Calculated properties

formula, case, theory, remark, shortest bond length B-Cl [Å], longest bond length B-Cl [Å], bond length B-C (to the surface) [Å], height above the adsorbate-free surface's top heavy atom [Å]
"bare diamond(100), with symmetric dimers (2×1)", "B atom (in BCl2; bonded to 2 Cl, and to C of the surface) of reacted BCl3 (split into BCl2 (on C) and Cl (on C)), 0.99 nm⁻² coverage", r²SCAN+rVV10, other products may be lower, 1.74, 1.75, 1.59, 1.6